1. C_N at the 180° (21-30) domain wall in wurtzite AlN, array of kinks spaced 2.5 cells apart on an IDB*, wall moves as the kinks move, defect of charge -1, wall area 123 Å²/defect: r2SCAN on r2SCAN+rVV10 geometries (remark: not checked against measurements; uncorrected for its images' field, which can attract the wall) migration barrier for the domain-wall step through the defect, easier direction 1.104 eV, energy barrier for the domain wall to step through the defect in the harder direction 1.105 eV, highest overall energy barrier for domain-wall motion past the defect in the easier direction 1.538 eV, highest overall energy barrier for domain-wall motion past the defect in the harder direction 1.553 eV
2. Cu2O(100) with 5.6 bridging OH per 100 Å² (model for the native oxide on copper), reaction O-H* + HfCl4 → O-HfCl3* + HCl, A = 1.43 nm², P = 10 Pa: transition-state theory on optB88-vdW//r2SCAN+rVV10 (remark: r2SCAN+rVV10 missed its lab check on sticking probabilities; with estimated vibrations) activation energy for reaction out of the adsorbed state from the Arrhenius equation at 250 °C 0.80 eV, log10 of the rate constant from the adsorbed state in s⁻¹ at 250 °C 5.5, base-10 logarithm of the reverse rate coefficient in s⁻¹ at 250 °C 12.5, log10 of the reactive sticking coefficient at 250 °C 0.0
3. clean (100) surface of TiN, reaction triazole → C2H2N3* + H* (by N-H scission, on the surface's metal atoms; triazole = 1,2,4-triazole), A = 1.16 nm², P = 10 Pa: transition-state theory on optB88-vdW//r2SCAN+rVV10 (remark: r2SCAN+rVV10 missed its lab check on sticking probabilities; with estimated vibrations) activation energy for reaction out of the adsorbed state from the Arrhenius equation at 250 °C 0.89 eV, log10 of the rate constant from the adsorbed state in s⁻¹ at 250 °C 4.3, base-10 logarithm of the reverse rate coefficient in s⁻¹ at 250 °C -1.5, log10 of the reactive sticking coefficient at 250 °C -2.8
4. monoclinic ZrO2, interstitial H atom adjacent to Ca substituting for Zr, charge -1, C1 symmetry, local vibrational mode: the 2nd highest of 2, a bend or wag of H across its bond to O: r²SCAN harmonic frequency ω 1210 cm-1, harmonic wavenumber with deuterium substituted for the hydrogen atom of the defect 872 cm-1
5. gaseous MoCl4(NEt2), name: tetrachloro(diethylamido)molybdenum: ωB97M-V//ωB97X-D3(BJ) change in anion energy upon geometry optimization from the neutral structure -0.77 eV
6. amorphous oxide of In and Zn in the atomic ratio 1:1, O atom (bonded to 1 In and 3 Zn; 3.65 Å from the defect) at an O vacancy holding two H (charge +2; as one H on metal and a hydroxyl; the missing O was bonded to 2 In and 1 Zn; nearest metals Zn at 1.9 Å, In at 2.0 Å, In at 2.3 Å, In at 3.2 Å and In at 3.4 Å): HSE06 on r2SCAN geometries (remark: such values missed their lab check; a learned potential made the glass) ¹⁷O QCC (C_Q) 2.52 MHz
7. gas-phase reaction [InEt3]2 → 2 InEt3: r2SCAN-D4//PBE0-D3(BJ) (remark: the dimer is a loose pair) 298 K dissociation enthalpy 47.4 kJ mol⁻¹
8. Rh (space group #225), pure shear stress on the (110) plane in the [001] direction: r²SCAN (remark: run without spin, though a magnetic state lies lower at the highest stress) lowest Christoffel eigenvalue ρv² over all propagation directions at 7% shear strain 100.2 GPa, lowest Christoffel eigenvalue ρv² over all propagation directions at 10.5% shear strain 72.8 GPa
9. Si-doped Ti(0001) (one substitutional dopant, site 4.5 Å below the surface): rev-vdW-DF2 (remark: this method missed its lab check on pure metals; magnetic, but relaxed without spin) energy to replace one titanium atom with silicon using the elemental solids as reservoirs -1.75 eV
10. bcc Fe (space group Im-3m), Zr on Fe's site: GGA-PBEsol (remark: the same calculation in RPBE missed its lab check) relaxation volume 9.7 Å^3, strain derivative of the formation energy under tensile biaxial strain in the (110) plane -169 meV/%, dE_f/dε (uniaxial stress ∥ [100], tensile ε > 0) -42 meV/%
11. gaseous BaCl, name: barium monochloride: r2SCAN-D4//ωB97X-D3(BJ) (remark: not checked against measurements) vertical ionization energy 4.91 eV, adiabatic ionization energy (AIE) 4.90 eV, vertical electron affinity (VEA) 0.76 eV, adiabatic electron affinity (AEA) 0.82 eV, vertical detachment energy of the anion 0.81 eV
12. thermal ALD of RhSi on Si-terminated MnP-type RhSi(011) (b < a < c) using [RhCl(CO)2]2 followed by SiH2Cl2, doses: 10 Pa for 2 s then 100 Pa for 10 s, with 5 s purges: a mean-field microkinetic model on r2SCAN+rVV10//rev-vdW-DF2 (worse than guessing on published processes) (remark: this model missed its lab check; growth from the precursor alone may be false; the model has no sink for the precursor's carbon, so any that stays limits growth; some by-products' volatility is assumed; saturation is unsure, as dense layers rebuild the surface; a dose's limit may be the assumed depth at some temperatures) T_min of the ALD window (scan range 50–400 °C) 200 °C
13. amorphous 2:2:1 indium-gallium-zinc oxide, Ga atom (bonded to 4 O; 3.17 Å from the defect) at interstitial H (charge -1; as H on metal; nearest metals Ga at 1.7 Å, Zn at 1.8 Å, Zn at 2.7 Å, Ga at 3.0 Å and Ga at 3.1 Å): r²SCAN (remark: not checked against measurements; a learned potential made the glass; usually not the lowest form at this charge; without the cell's charged background, about 0.2 eV higher per unit of positive charge; with the core hole its sign may differ) initial-state Ga 1s core-level binding energy shift relative to the Ga average in the defect-free film 0.46 eV, initial-state Ga 1s core-level binding energy shift relative to the same atom in the defect-free structure -0.38 eV
14. Li interstitial in a-Nb2O5, in charge state +1, mean value across supercells: r2SCAN+rVV10 on r2SCAN geometries (remark: not checked against measurements; a learned potential made the glass) diffusion barrier for 10 Å of travel starting at the global-minimum site 0.83 eV
15. cation–anion codoped Pca2₁ ZrO2 (Ga on 6.25% of cation sites, F on 3.12% of anion sites), no applied stress, Zr30Ga2O62F2 quasirandom supercell (one configuration), homogeneous reversal via polar-spacer layer interchange: GGA-PBEsol (remark: the same calculation in r2SCAN+rVV10 missed its lab check; real films switch at far lower fields) theoretical intrinsic coercivity from the steepest slope of the polarization-reversal path, forward 8.8 MV/cm, intrinsic coercive field from the maximum slope of the switching path, backward 4.1 MV/cm
16. an isolated pair of neutral Co and Ag atoms, lowest electronic state found, relative to the separate atoms: scalar-relativistic LDA (remark: not checked against measurements) pair potential V(r) at r = 1.3 Å 31.60 eV, pair potential V(r) at r = 1.4 Å 19.26 eV, pair potential V(r) at r = 1.5 Å 11.35 eV, pair potential V(r) at r = 1.6 Å 6.259 eV, pair potential V(r) at r = 1.8 Å 0.729 eV, pair potential V(r) at r = 2 Å -1.503 eV
17. otherwise H-terminated GaN(0001), reaction CH3* + H* → CH4(g) (recombinative desorption) at two neighbouring top atoms (Al-CH3 and Ga-H), fractional H surface coverage 0.75, slab supercell with 1.05 nm² surface area per side: HSE06-D3(BJ)//r2SCAN+rVV10 (remark: r2SCAN+rVV10 missed its lab check on barriers) barrier height 2.33 eV
18. Al0.67Sc0.33N:Ca,O (layered hexagonal, planarity enforced, Ca = 2.08% of cations, O = 2.08% of anions), σ = 0, single SQS configuration, Al31Sc16CaN47O: LDA (remark: not checked against measurements) lattice parameter a 3.419 Å, c 4.244 Å
19. wurtzite Al0.75Sc0.25N with B on 4.17% of the cation sites, stress-free, one quasi-random Al34Sc12B2N48 cell: HSE06 (remark: the same calculation in r2SCAN+rVV10 missed its lab check) ion-clamped dielectric constant perpendicular to c 4.66, ε_∞,∥ 4.87
20. pristine Ru(0001), reaction C4H11OSi* + H2O → SiMe3(OMe) + OH* at a full inhibitor layer of methoxytrimethylsilane (bound by SiMe3(OMe) → SiC4H11O* + ½ H2; 2.5 per nm²), 1.57 nm² supercell: r2SCAN+rVV10 (remark: this method missed its lab check on layers' densities and losses; includes a rearrangement of the surface; some of the layer's molecules broke further as it was packed) activation energy from the adsorbed state 0.93 eV
21. bare MgO(100), etch step COF2(g) → COF (on 1 Mg and 1 O) + F (on 2 Mg) (COF2 breaking its C-F bond), 1.41 nm² cell: r2SCAN+rVV10 (remark: the saddle covers only a later part of the step; the saddle may be that of another motion) theoretical E_gap (thin slab, incl. surface states, TS) 3.84 eV
22. CoSi (space group #198), unsupported (100) film with a thickness of 1.1 nm, made, 20 atomic layers, Co/Si termination on both surfaces, each cut 0.87 Å above the next Co/Si layer, ordered F adlayer on the top surface at 5.2 atoms/nm², T = 300 K, transport along the higher-conductance in-plane <100> direction: PBEsol + non-self-consistent spin-orbit coupling on rescaled r2SCAN geometries (remark: not checked against measurements; functionals differ widely on its moments) ballistic conductance per unit width G/W 3.40 G₀/nm, ballistic conductance per unit area 0.240 ×10¹⁵ S/m², ballistic conductance per unit area relative to bulk 3.23, conductivity ratio σ/σ_bulk assuming equal, constant relaxation times 2.12, ballistic conductance relative to the clean film along the same crystal direction 0.681
23. amorphous oxide of In and Ga in the atomic ratio 1:1, Ga atom (bonded to 5 O at 1.83 to 2.22 Å), quenched sample no. 2, free of defects: HSE06 on r2SCAN geometries (remark: such values missed their lab check; a learned potential made the glass) ⁷¹Ga quadrupolar coupling constant C_Q 15.5 MHz
24. 4H-SiC (space group #186), O substituting for C adjacent to B substituting for C, 4H polytype, charge -1, C1 symmetry, atom: the defect's O, with 2 Si as neighbours: RPBE at r2SCAN's lattice Einstein frequency along the stiffest axis (all other atoms fixed) 783 cm-1
25. single H trapped at an O vacancy in amorphous In–Ga–O with an In:Ga cation ratio of 1:2, site neighbors: 1 × In and 3 × Ga, 4-site mean, Fermi level: CBM, references: ½O2, ½H2: HSE06 (remark: a learned potential made the glass; not checked against measurements) formation energy of the defect in the +1 charge state 3.76 eV
26. gaseous SiOI, name: iodooxosilicon: binary-encounter-Bethe (BEB) theory on Hartree-Fock orbitals with an ωB97M-V threshold (remark: not checked against measurements) total electron-impact ionization cross section at 10 eV 0.0507 Å², total electron-impact ionization cross section at 12 eV 0.450 Å², total electron-impact ionization cross section at 15 eV 1.78 Å², total electron-impact ionization cross section at 20 eV 4.01 Å², total electron-impact ionization cross section at 30 eV 6.75 Å², total electron-impact ionization cross section at 50 eV 8.68 Å²
27. amorphous In-Ga-Zn oxide (In:Ga:Zn = 4:1:1), In atom (bonded to 5 O and 1 H; to 5 O without the defect; 1.99 Å from the defect) at an O vacancy holding one H (charge -1; as H on metal; the missing O was bonded to 2 In and 1 Ga; nearest metals In at 1.7 Å, In at 1.8 Å, In at 2.1 Å, In at 3.0 Å and In at 3.6 Å): r²SCAN (remark: such values missed their lab check, which had only other elements; a learned potential made the glass; it may ionize in a larger cell; metals trap two of the electrons, and in HSE06 such forms are almost never as stable as charge +1) ¹¹⁵In quadrupolar coupling constant C_Q -139 MHz, quadrupolar asymmetry parameter η_Q 0.81
28. gas-phase reaction Al(CH3CH(CH2)CH3)Cl2 → AlHCl2 + CH3C(CH2)CH3: transition-state theory on ωB97M-V//PBE0-D3(BJ) with Lindemann falloff (remark: this method missed its lab check on main-group rates) base-10 logarithm of the reaction rate constant in s⁻¹ at 300 °C in N2 at 100 Pa 1.2
29. gaseous AlCl3(SMe2)⁺, doublet, in loosely held pieces, cation of: trichloro(dimethyl sulfide)aluminium: ωB97X-D3(BJ) charge on the Al atom from Hirshfeld population analysis (HPA) 0.58 e, lowest Cl Hirshfeld atomic charge -0.15 e, most positive Hirshfeld charge on a single Cl atom -0.12 e, Hirshfeld spin on Al 0.01, lowest Hirshfeld spin population on a single Cl atom 0.00, max. Hirshfeld spin on any one Cl atom 0.11
30. amorphous In2O3 network, reaction In-O + HF → In-F + H-O of one molecule with one In-O bond, one reaction site selected for a low transition state, bond length 2.24 Å, 5 O on the attacked In, 4 In on the leaving O, angles to that bond at O of 97°, 101° and 135°: r2SCAN+rVV10 (remark: a learned potential made the glass; other bonds change too; the molecule falls apart with no barrier) ZPE correction to ΔE_rxn (relative to the separated gas molecule and glass) 0.13 eV
31. intrinsic (111) fault in a sphalerite-structure Ga0.5In0.5As random alloy, unsegregated: HSE06 on r2SCAN geometries (remark: the same calculation in r2SCAN missed its lab check) SFE 31.6 mJ/m²
32. B20 RhGe (space group #198), r2SCAN-optimized geometry: HSE06 specific Sharvin conductance, (001) plane 0.0947 ×10¹⁵ S/m², specific Sharvin conductance, (110) plane 0.0934 ×10¹⁵ S/m², specific Sharvin conductance, (111) plane 0.0941 ×10¹⁵ S/m²